Computed values

With DFT (r2SCAN), we obtain for a neutral Co vacancy defect (next to 12 Co) in Co7Cu (space group Fm-3m, cubic) (32-atom cell) a density of states within about 0.4 eV of the Fermi level of 0.848 states/eV per atom, a spin polarisation near the Fermi level of -71.21 % and a largest spin moment on one atom of 1.983 μB.
With DFT (r2SCAN), we obtain for P replacing O (site 3 of 4) in Ba2VO4 (space group P2_1/c, monoclinic) (1 in 16) a lattice constant a of 5.976 Å, a lattice constant b of 7.970 Å, a lattice constant c of 12.00 Å, a mean distance from the doped site to its nearest neighbour of 2.135 Å and a change in volume per atom of 3.912 %.
Calculations on B82-Zr2Al with hybrid DFT (HSE06) yield a formation energy of -0.4 eV/atom.
With MACE-MPA-0 (machine-learned potential), we obtain for Y4Ni2Ru2Ga (space group Cm, monoclinic) a shear modulus (Hill average) of 34.31 GPa, a Young's modulus (Hill average) of 91.28 GPa, a highest zone-centre vibration of the computed cell of 203.0 cm⁻¹, an energy of mixing from Y4Ni4Ga and Y4Ru4Ga in the C2/m structure of -28.48 meV/atom, a Poisson's ratio (Hill average) of 0.330 and a longitudinal speed of sound in a polycrystal of 4.482 km/s.
With optB88-vdW, we obtain for the (010) face of LaY5As6 (space group C2/m, monoclinic) (12.3 Å film) a work function of 3.9 eV.
With mBEEF, we obtain for a neutral Se vacancy defect (next to 3 Hf) in HfTaS2Se2 (space group P3m1, trigonal) (24-atom cell, from the pure elements) (remark: doubtful: it includes the strain energy of another functional's geometry) a formation energy of 3.3 eV.
With vdW-DF3-opt1, we obtain for MgCdSSe (space group P4/mmm, tetragonal) a density of states within about 0.2 eV of the Fermi level of 0.109 states/eV per atom.
Calculations on a 2D form of Mo5S3Se7 (space group Cm, monoclinic) (1 layer) with DFT (r2SCAN) yield a hole mass (harmonic mean over directions) of 0.594 m_e.
With DFT (r2SCAN), we obtain for YAgAl4Ge2 (space group R-3m) a density of states within about 0.2 eV of the Fermi level of 0.181 states/eV per atom.
With DFT (LDA), we obtain for a neutral Nb vacancy defect (6-fold site) in a sheet of Nb2CSSe (35-atom cell) (remark: doubtful) a work function of 5.6 eV.
With DFT (r2SCAN), we obtain for La4Sc4Ge4CN (space group Cmmm, orthorhombic) a density of 5.511 g/cm³, a mean distance to the nearest neighbour of 2.561 Å, a lattice constant a of 6.294 Å, a lattice constant b of 16.00 Å, a lattice constant c of 6.294 Å and a mean distance from N to its 4 nearest neighbours of 2.212 Å.
Calculations on a neutral Al-on-Pd antisite in Mg3Pd4Al (space group I4/mmm, tetragonal) (32-atom cell, from the pure elements) with rev-vdW-DF2 (remark: doubtful: it includes the strain energy of another functional's geometry) yield a formation energy of 1.5 eV.
Calculations on AcOCl (actinium oxychloride) (space group P4/nmm, tetragonal) with hybrid DFT (HSE06) yield a computed band gap of 5.8 eV.
Calculations on the (010) face of HgZn2Te3 (space group Cc, monoclinic) (19.8 Å film) with hybrid DFT (HSE06) yield a mean distance to the nearest neighbour of 2.668 Å, a distance between the film's outermost nuclei of 18.11 Å and a shortest distance between two atoms of 2.592 Å.
Calculations on the (001) face of Ca3TaN3 (space group Cmcm, orthorhombic) (10.2 Å film) with PET-MAD-S 1.6 (machine-learned potential) yield a surface energy of 0.9 J/m2.
With DFT-PBEsol, we obtain for Ta replacing Nb in NbMoB2 (space group Amm2, orthorhombic) (1 in 7) a density of states within about 0.4 eV of the Fermi level of 0.372 states/eV per atom.
With SG4, we obtain for the (10-10) face of CaMgAl (space group P-62m, hexagonal) (13.5 Å film) a computed band gap of 0.0 eV.
With DFT-PBEsol, we obtain for a neutral Al-on-Sn antisite in Pt5AlSn (space group P4/mmm, tetragonal) (28-atom cell, from the pure elements) a formation energy of -1.0 eV.
Calculations on NbMo3N4 (space group P3m1, trigonal) with hybrid DFT (HSE06) yield a formation energy of -0.6 eV/atom.
With OFR2, we obtain for Cd replacing In (4-fold site) in In5S8 (space group I-4m2, tetragonal) (1 in 10) a density of states within about 0.4 eV of the Fermi level of 0.812 states/eV per atom.
Calculations on Ba3In2Ge2 (space group Immm) with MS-B86bl (remark: doubtful: it includes the strain energy of another functional's geometry) yield a formation energy of -0.6 eV/atom.
With hybrid DFT (HSE06), we obtain for Ti replacing La in KLaS2 (potassium lanthanum sulfide) (space group R-3m, rhombohedral) (1 in 7) a lattice constant a of 4.206 Å, a lattice constant c of 22.04 Å, a mean distance from the doped site to its 6 nearest neighbours of 2.622 Å and a change in volume per atom of -3.532 %.
With DFT-PBEsol, we obtain for a slab cut parallel to the (110) plane of Sr4Ca3 (about 10 Å thick ({110} on the underlying cubic axes)) a work function of 2.6 eV.
With vdW-DF-cx, we obtain for neutral interstitial In in Y3Rh4In7 (space group P-1, triclinic) (28-atom cell) a density of states within about 0.4 eV of the Fermi level of 0.515 states/eV per atom.